Compound; Symmetry; Theory; Result
Y3Ni7Rh2; R-3m; r2SCAN; N(EF) 0.90 per eV per atom
Sc₄Mg₅In; C2/m; r2SCAN; "occupation n_3d per Sc atom 2.1; Sc 3d-band center vs. EF (occupied states) -1.09 eV; occupation n_5s per In atom 1.4; In 5s-band center vs. EF (occupied states) -5.84 eV; occupation n_5p per In atom 3.3; In 5p-band center vs. EF (occupied states) -2.20 eV"